Simulation summary

At the PBEsol at r2SCAN's lattice level, the carbon–carbon complex (C<sub>i</sub>–C<sub>Si</sub>) in diamond cubic Si (charge 0, D2d symmetry, local vibrational mode: the 2nd highest of 3, 2-fold degenerate) (remark: the ground state's spin is unsure) shows a harmonic vibrational frequency (64-site supercell, single k-point) of 744 cm⁻¹. According to PBEsol, the band of the Si-O stretch of O bonded to Hf and Si (mixed with the symmetric Hf-O stretch of O bonded to Hf and Si; motion of the slab's own bonds; the higher in wavenumber of 2 such; one mode per cell) at the reacting site before the step O-H* + (O)2HfCl2* → (O)3HfCl* + HCl (earlier: HfCl4 binds at O-H and loses Cl as HCl, then the grafted group loses Cl as HCl to another O-H) on amorphous SiO2 with 4.1 OH per nm² (1.5 nm² cell) (remark: such values missed their lab check in r2SCAN+rVV10; one small patch, and a learned potential made the glass) has a harmonic wavenumber of 1091 cm⁻¹.